DFT results

Ta in hcp Ru at the symmetric tilt grain boundary with boundary plane (10-11) and rotation axis [1-210], substituting for Ru 1.9 Å from the boundary plane, one solute atom per 0.66 nm² by r2SCAN meta-GGA (remark: this method missed its lab check) -> segregation energy relative to a substitutional site in bulk Ru (negative = favorable segregation) -0.03 eV